First-principles data

1. aqueous half-reaction [MoO2(H2O)4]²⁺ + H⁺ + e⁻ ⇌ [MoO(OH)(H2O)4]²⁺: PBE0-D3(BJ)/SMD//B3LYP-D4 with 12 explicit outer waters (remark: the method's mean absolute error on like measurements is 0.19 V) standard reduction potential vs SHE 0.33 V
2. fully CH3-passivated Si(111) (one group on each first-layer atom), band of the rock of CH3 bonded to Si (18 modes per cell), 1.2 nm² supercell: PBEsol harmonic wavenumber (intensity-weighted mean) 725 cm-1
3. V_O near the SiO2/4H-SiC(11-20) interface, z = 4.9 Å into a-SiO2 (z = 0 at interface 1), bonding neighbors: 2 Si: HSE06 (remark: one site in one model; not converged with the cell's size; this method missed its lab check; includes rebonding) mass-weighted displacement ΔQ between the charge states (+2/0) 19.7 amu^½ Å
4. solid Ru3(CO)10(NO)2, molecular crystal, space group P21/c, 4 formula units per primitive cell: PBE0-D4//rev-vdW-DF2 (remark: the same calculation in rev-vdW-DF2 missed its lab check on differences between like compounds; the crystal wasn't fully relaxed) static sublimation energy (no vibrations) 108.7 kJ/mol, sublimation enthalpy at 298 K (estimated as the static energy minus 2RT) 103.7 kJ/mol, D4 dispersion part of the static sublimation energy 124.4 kJ/mol
5. NHNH/Ru(0001): rev-vdW-DF2 shortest bond from adsorbate N to surface Ru 2.06 Å, N-H bond length within the adsorbate 1.03 Å, N-N bond length within the adsorbate 1.39 Å
6. surface reaction Al(CH3)3I* + ScI2* ⟶ Al(CH3)2I* + Sc(CH3)I2* on the Al/Sc-terminated Al3Sc(111) slab: harmonic transition-state theory on r²SCAN+rVV10//rev-vdW-DF2 (remark: the same calculation in rev-vdW-DF2 missed its lab check on barriers; an adsorbate has partly split; the saddle is only one stage's, and another may be higher; DFT didn't follow the whole path) log10 of the forward rate constant in s⁻¹ (200 °C, per site at unit coverages) 9.6, log10 of the forward rate constant in s⁻¹ (300 °C, per site at unit coverages) 10.1, log10 of the forward rate constant in s⁻¹ (400 °C, per site at unit coverages) 10.5
7. aqueous conversion of [HfCl3(H2O)5]⁺ (dodecahedral, singlet) to [HfCl3(H2O)3]⁺ (octahedral, singlet), reaction balanced with liquid water: PBE0-D3(BJ)/SMD//B3LYP-D4 with no outer waters (remark: not checked against measurements) standard Gibbs energy change at 25 °C -20.7 kJ/mol
8. the gas-phase reaction TaF5 + H2S → TaF4(SH) + HF: ωB97M-V//PBE0-D3(BJ) (remark: not checked against measurements; the saddle lies below the separated products; the barrier from the reactants' complex may be much higher) activation enthalpy at 298 K (one step, from separated reactants) 36.0 kJ/mol, Gibbs energy of activation at 298 K and 1 bar (one step, from separated reactants) 80 kJ/mol, Gibbs energy of activation at 500 K and 1 bar (one step, from separated reactants) 109 kJ/mol, Gibbs energy of activation at 700 K and 1 bar (one step, from separated reactants) 138 kJ/mol
9. gallium zinc oxide (amorphous, 2 Ga per 1 Zn), Ga atom (neighbours O at 1.85, 1.85 and 1.95 Å; nearest metal Ga at 3.12 Å; 1.79 Å from the defect) with the most spin in its sphere at an O vacancy (charge +1; the missing O was bonded to 2 Ga and 1 Zn; nearest metals Ga at 1.8 Å, Zn at 2.4 Å, Ga at 3.0 Å, Ga at 3.1 Å and Ga at 3.2 Å): r2SCAN (remark: not checked against measurements; a learned potential made the glass; this method's Ga and In couplings were 30 to 70% too small in two measured radicals; the isotropic part lacks core polarization; this form is never the stable one in HSE06) isotropic ⁶⁹Ga hyperfine coupling 3353 MHz, principal ⁶⁹Ga hyperfine value (smallest in size) 3271 MHz, principal ⁶⁹Ga hyperfine value (middle in size) 3273 MHz, principal ⁶⁹Ga hyperfine value (largest in size) 3516 MHz
10. InGaZnO4 in the amorphous state, O atom (bonded to 1 In and 2 Ga; 2.66 Å from the defect) at an O vacancy holding two H (charge +2; as one H on metal and a hydroxyl; the missing O was bonded to 1 In, 1 Ga and 1 Zn; nearest metals Zn at 1.9 Å, Ga at 2.0 Å, In at 2.5 Å, Ga at 2.7 Å and Ga at 3.1 Å): r2SCAN (remark: such values missed their lab check; a learned potential made the glass) quadrupole coupling C_Q of ¹⁷O 4.89 MHz, field-gradient asymmetry η 0.20
11. hydroxylated monoclinic HfO2(001), with 7.6 bridging OH per nm², band of the bend of OH bonded to three Hf (mixed with the bend of OH bonded to two Hf; the higher in wavenumber of 2 such; one mode per cell) at the reacting site after the step O-H* + HfCl4 → O-HfCl3* + HCl, 1.1 nm² cell: rev-vdW-DF2 (remark: such values missed their lab check in r2SCAN+rVV10; the product may have lower forms) harmonic wavenumber 777 cm-1
12. third transition state for cleavage of the Si–Ge bond in the SiGe cluster model SiF3-GeH3 by HF2⁻ in aqueous solution, 3 further explicit waters, etchant at 1 mol/L, associative path; at this point: Si-Ge breaks: B3LYP-D4/C-PCM Si-Ge distance (bond to the leaving group) 3.385 Å, magnitude of the imaginary frequency 66 cm-1
13. third transition state in the aqueous cleavage of the Si-N bond of Si(NH2)2(OH)-NHSiH3 (a cluster model of silicon nitride) by HF with H3O⁺, 3 further explicit waters, etchant at 1 mol/L, its parts already together, associative path; at this point: Si-O forms: B3LYP-D4/C-PCM Si-N distance (bond to the leaving group) 1.720 Å, magnitude of the imaginary frequency 42 cm-1, Si-O distance (forming bond) 2.796 Å, angle between the forming bond and the bond to the leaving group 174 degrees
14. gaseous MoEtCl, name: chloro(ethyl)molybdenum: B2GP-PLYP-D3(BJ)//ωB97X-D3(BJ) (remark: not checked against measurements; spin-contaminated) vertical electron affinity 0.49 eV
15. bixbyite In2O3, defect pair of a carbon dopant on an oxygen site and a hydrogen interstitial, lowest-energy structure taken separately for each charge: r2SCAN (remark: not checked against measurements) lowest principal value of the elastic dipole (positive if it expands the crystal) (charge +1, Fermi level at the valence band top) 3.0 eV, middle principal value of the elastic dipole (positive if it expands the crystal) (charge +1, Fermi level at the valence band top) 5.7 eV, highest principal value of the elastic dipole (positive if it expands the crystal) (charge +1, Fermi level at the valence band top) 19.8 eV
16. BAs [F-43m], slip by 1/2[1-10] on the (110) plane: r2SCAN (remark: not checked against measurements) unstable stacking fault energy (relaxed only along the normal) 3908 mJ/m², fraction of the slip at the energy's maximum (relaxed only along the normal) 0.5, greatest restoring stress (relaxed only along the normal) 39.95 GPa
17. Ge, hydrogen interstitial, -1 charge state, 1 × 10²⁰ defects per cm³, excluding phonon scattering by free carriers: r²SCAN + T-matrix and Boltzmann transport (remark: this method missed its lab check on dopants that give free carriers) lattice thermal conductivity at 300 K (with only the defect's force-constant change, as if it had no mass) 44.4 W/(m K)
18. vacuum-separated Hf0.5Zr0.5O2 (011) slab containing 10 cation layers and constructed from the monoclinic structure (space group P21/c), alternating Hf and Zr planes, bare surfaces: r²SCAN+rVV10 (remark: not checked against measurements) effective coordination number in cation layer 1 (counted from the surface, mean of both faces) 5.25, effective coordination number in cation layer 2 (counted from the surface, mean of both faces) 6.45, effective coordination number in cation layer 3 (counted from the surface, mean of both faces) 6.8, effective coordination number in cation layer 4 (counted from the surface, mean of both faces) 6.75, effective coordination number in cation layer 5 (counted from the surface, mean of both faces) 6.8
19. Y,Ga-codoped t-ZrO2 (P42/nmc) with 3.12% Y and 3.12% Ga on the cation sublattice and 1.56% of O sites vacant for charge compensation, fully relaxed, single Zr30YGaO63 SQS: r²SCAN+rVV10 (remark: this method missed its lab check) mean static permittivity (at fixed strain) 40.4, lowest principal static permittivity (at fixed strain) 19.8, middle principal static permittivity (at fixed strain) 49.1, highest principal static permittivity (at fixed strain) 52.2
20. polar orthorhombic (Pca21) Hf0.5Zr0.5O2 with Ga on 6.25% of the cation sites and compensating vacancies on 1.56% of the O sites, lattice-matched to the polar phase's (111) plane under +1% biaxial strain, own minimum-energy orientation, cation disorder from a single Hf15Zr15Ga2O63 SQS: r²SCAN+rVV10 effective coordination number of Ga 5.0, mean bond length of Ga 1.973 Å, effective coordination number of Hf 6.6, mean bond length of Hf 2.132 Å, effective coordination number of Zr 6.5, mean bond length of Zr 2.140 Å
21. the product complex of the gas-phase oxygen transfer Ir(EtCp) + N2O → IrO(EtCp) + N2, triplet: ωB97X-D3(BJ) N-O distance (bond that the reaction breaks) 3.59 Å, N-O Mayer bond order (bond that the reaction breaks) 0.02, Ir-O distance (bond that the reaction forms) 1.82 Å, Ir-O Mayer bond order (bond that the reaction forms) 1.43
22. Mo(110) slab with a p(2×1) array of O adatoms in threefold-coordinated hollows (½ monolayer), O atom (bonded to Ru) of intact adsorbed RuO4, surface concentration Γ = 0.89 nm⁻²: r²SCAN+rVV10 (remark: partly dissociated, with a bond stretched by over 18%; at best metastable, as a reacted form is lower; a bond of the surface opens) bond length O-Ru 1.62 Å, height above the adsorbate-free surface's top heavy atom 3.2 Å
23. wurtzite AlN [P63mc], O on N's site next to a vacancy of N, charge -1, spin 1/2, about Cs symmetry, nucleus: N with 4 Al at 1.88 to 2.01 Å, 2.01 Å from the atom with the most spin, mean of 2 alike: HSE06 principal ¹⁴N hyperfine value (smallest in size) 17.9 MHz, principal ¹⁴N hyperfine value (middle in size) 18.0 MHz, principal ¹⁴N hyperfine value (largest in size) 22.7 MHz, core-polarization part of the isotropic ¹⁴N hyperfine coupling -1.15 MHz
24. the gas-phase ligand exchange MoF6 + Zn(C2H5)2 → Mo(C2H5)F5 + Zn(C2H5)F: transition-state theory with Eckart tunneling on PW6B95-D3(BJ)//ωB97X-D3(BJ) (remark: not checked against measurements) log10 of the rate constant in cm³ molecule⁻¹ s⁻¹ (100 °C, high-pressure limit) -18.7, log10 of the rate constant in cm³ molecule⁻¹ s⁻¹ (200 °C, high-pressure limit) -18.0, log10 of the rate constant in cm³ molecule⁻¹ s⁻¹ (300 °C, high-pressure limit) -17.5, log10 of the rate constant in cm³ molecule⁻¹ s⁻¹ (400 °C, high-pressure limit) -17.2
25. C-type Sc2O3, phosphorus dopant on an oxygen site, under the most favourable growth conditions for the dopant, Δμ_P = 0 eV and Δμ_O = -4.17 eV relative to the elemental phases: r²SCAN with HSE06 band edges (remark: not checked against measurements) formation energy with Fermi level at valence band top (charge +3) -4.72 eV, formation energy with Fermi level at valence band top (charge +2) -1.57 eV, formation energy with Fermi level at valence band top (charge +1) 0.50 eV, formation energy with Fermi level at valence band top (charge 0) 4.14 eV, formation energy with Fermi level at valence band top (charge -1) 7.46 eV, formation energy with Fermi level in mid gap 3.35 eV
26. the aqueous cleavage of the Si-N bond of Si(NHSiH3)2F-NHSiH3 (a cluster model of silicon nitride) by water (helped by H2SO4), 3 further explicit waters, etchant at 1 mol/L, its parts already together, associative path: PBE0-D3(BJ)/SMD//B3LYP-D4 (remark: this method missed its lab check; the change with temperature is unreliable; ωB97M-V's Si-N barriers are far below those from measured etch rates) log10 of the Eyring rate per bond in s⁻¹ (80 °C, 1 mol/L of preassociated etchant) 3.4, log10 of the Eyring rate per bond in s⁻¹ (160 °C, 1 mol/L of preassociated etchant) 4.8
27. monoclinic (P21/c) Hf0.5Zr0.5O2 with Lu on 6.25% of the cation sites and compensating vacancies on 1.56% of the O sites, clamped to the polar phase's (111) plane at +2% biaxial strain, in its own lowest orientation, one quasi-random Hf15Zr15Lu2O63 cell: r²SCAN+rVV10 mean Born effective charge of Lu 3.80 e, mean Born effective charge of Hf 5.17 e, mean Born effective charge of Zr 5.25 e, mean Born effective charge of O -2.60 e
28. Y-doped layered hexagonal GaN (16.7% of cation sites, layers held flat), pinned to the wurtzite polymorph's (0001) surface mesh, biaxial in-plane strain of +2%, cation disorder from a single Ga40Y8N48 SQS: r2SCAN (remark: not checked against measurements) energy relative to the wurtzite film 361.8 meV per formula unit
29. paired Sc_Al substituents at the 180° DW on (10-10) in wz-AlN, IDB* zigzag boundary, defect charge q = 0, at (0.333, 0.667, 0) and (-0.333, 0.333, 0.5) in units of the non-polar parent's lattice vectors, sheet density of one defect per 93 Å², wall translated with a flat profile: PBEsol on r²SCAN+rVV10 geometries (remark: not checked against measurements) highest overall climb for the wall to pass the defect (easier direction) 2.982 eV, highest overall climb for the wall to pass the defect (harder direction) 2.984 eV, barrier for the same area of wall without the defect 2.868 eV
30. amorphous In-Ga-Zn oxide (In:Ga:Zn = 2:3:1), Ga atom (bonded to 5 O; 3.79 Å from the defect) at an O vacancy (charge +2; the missing O was bonded to 1 In, 1 Ga and 1 Zn; nearest metals In at 2.8 Å, Zn at 2.9 Å, Ga at 3.1 Å, In at 3.3 Å and Ga at 3.5 Å): r2SCAN (remark: not checked against measurements; a learned potential made the glass; includes a lasting rearrangement of the glass; without the cell's charged background, about 0.2 eV higher per unit of positive charge; with the core hole its sign may differ) initial-state Ga 1s binding-energy shift (relative to its element's mean in the defect-free film) 0.22 eV, initial-state Ga 1s binding-energy shift (relative to the same atom without the defect) 0.05 eV
31. otherwise clean AlAs(110), reaction C2H5* → H* + C2H4(g) (β-hydride elimination; the group's β H atom goes to a surface As atom that is bonded to its site) at two bonded surface atoms (Al-C2H5 and bare As), 1.36 nm² cell: r²SCAN+rVV10 (remark: not checked against measurements) activation barrier 1.35 eV, reverse barrier (from the adsorbed products) 0.41 eV, overall barrier (largest rise from any state to a later one, desorption included) 1.78 eV
32. Si4O5N2 in the amorphous state, one NH3 molecule, energetically preferred site in one glass model, centered 2.32 Å from the nearest atom of the unperturbed network, closest approach N–Si at 2.01 Å, guest at rest: r²SCAN+rVV10 (remark: a learned potential made the glass) harmonic wavenumber of the guest with the glass held still (highest mode) 3520 cm-1, harmonic wavenumber of the guest with the glass held still (2nd highest mode) 3510 cm-1, harmonic wavenumber of the guest with the glass held still (3rd highest mode) 3400 cm-1, harmonic wavenumber of the guest with the glass held still (4th highest mode) 1620 cm-1, harmonic wavenumber of the guest with the glass held still (5th highest mode) 1600 cm-1, harmonic wavenumber of the guest with the glass held still (6th highest mode) 1310 cm-1